HSE06 run on BiCdCl6K (#149) finished: calculated band gap = 5.0 eV
HISS run on AsLa2Te (#123) finished: calculated band gap = 0.0 eV
r²SCAN run on AgBTi (#63), +1.2% (100) biaxial strain finished: density of states within about 0.2 eV of the Fermi level = 0.421 states/eV per atom, energy relative to the unstrained cell = 2.870 meV/atom, mean in-plane stress, positive in tension = 2.777 GPa
LAK run on Co2GaHf (#123), +1.5% (001) biaxial strain finished: density of states within about 0.2 eV of the Fermi level = 0.752 states/eV per atom, mean Fermi velocity = 2.703 10⁵ m/s
PBEsol on HSE06 bands with spin–orbit coupling run on BInPSb (#160) (remark: doubtful) finished: hole mobility at 300 K (along c) = 369.6 cm²/(V s), hole mobility at 300 K (along the stress) = 369.6 cm²/(V s)
r2SCAN+SOC run on CsH4PdRb (#47) (remark: doubtful) finished: hole mass (harmonic mean over directions) = 0.972 m_e
HSE06 run on AgCu2Ir3Sc6 (#71) finished: calculated band gap = 0.0 eV
r²SCAN run on Al4BiGaP4 (#160) finished: energy of formation = -0.5 eV per atom